Ir2Rh2Cu (Cm) by r²SCAN → minimum first-shell coordination distance d_min of Cu 2.652 Å, maximum first-shell bond length around copper 2.690 Å
TaZrMoP3 (R3) by HSE (remark: doubtful: it includes the strain energy of another functional's geometry) → ΔEf -1.06 eV per atom